First-principles data

BaGe₂F₆ (C2/c, no. 15) / r2SCAN / splitting of the top two valence bands 0.13 eV